Computed values

With r²SCAN on HSE06 geometries, we obtain for interstitial Y in diamond cubic Si in Fd-3m (charge +2, spin 1/2, about C3v symmetry, nucleus: Si with 4 Si at 2.35 Å, 5.99 Å from the atom with the most spin, mean of 3 alike) (remark: the isotropic part lacks core polarization) a ²⁹Si isotropic hf coupling (A<sub>xx</sub> + A<sub>yy</sub> + A<sub>zz</sub>)/3 of -16.9 MHz and an A<sub>dip</sub>(²⁹Si) (A∥ = A<sub>iso</sub> + 2A_dip) of -0.69 MHz.
Calculations on a Si-site vacancy neighboring a F dopant on an O site in α-quartz SiO<sub>2</sub> in P3<sub>2</sub>21 (charge 0, spin 1/2, about C1 symmetry, nucleus: Si with 4 O at 1.61 to 1.65 Å, 1.65 Å from the atom with the most spin) with HSE (remark: the isotropic part lacks core polarization) yield a ²⁹Si isotropic hf coupling (A<sub>xx</sub> + A<sub>yy</sub> + A<sub>zz</sub>)/3 of 43.7 MHz and an A<sub>dip</sub>(²⁹Si) (A∥ = A<sub>iso</sub> + 2A_dip) of -1.25 MHz.
Calculations on the Pt interstitial in beta-Si<sub>3</sub>N<sub>4</sub> in P6<sub>3</sub>/m (charge -1, spin 1/2, about C3h symmetry, nucleus: Si with 4 N at 1.73 to 1.74 Å, 6.06 Å from the atom with the most spin, mean of 6 alike) with PBEsol on HSE06 geometries (remark: this charge is never the stable one; the isotropic part lacks core polarization) yield a ²⁹Si isotropic hf coupling (A<sub>xx</sub> + A<sub>yy</sub> + A<sub>zz</sub>)/3 of -1.89 MHz and an A<sub>dip</sub>(²⁹Si) (A∥ = A<sub>iso</sub> + 2A_dip) of -0.05 MHz.
With HSE, we obtain for a native Si interstitial in 3C-SiC (3C polytype, charge +1, spin 1/2, about Cs symmetry, nucleus: Si with 4 C at 1.80 to 1.93 Å and 1 Si at 2.32 Å, 2.32 Å from the atom with the most spin) (remark: this charge is never the stable one; the state is in doubt; the isotropic part lacks core polarization) a ²⁹Si isotropic hf coupling (A<sub>xx</sub> + A<sub>yy</sub> + A<sub>zz</sub>)/3 of -41.5 MHz and an A<sub>dip</sub>(²⁹Si) (A∥ = A<sub>iso</sub> + 2A_dip) of -0.34 MHz.